DFT results

Calculations on NaTlBe2F6 [C2/c, #15] with r2SCAN yield a per-atom electron population of the occupied Tl(6s) states of 1.8, a thallium 6s band centre (filled states only, valence band top at zero) of -1.39 eV, a per-atom electron population of the occupied Tl(6p) states of 0.3, a thallium 6p band centre (filled states only, valence band top at zero) of -3.14 eV, a per-atom electron population of the occupied F(2p) states of 5.6 and a fluorine 2p band centre (filled states only, valence band top at zero) of -3.07 eV.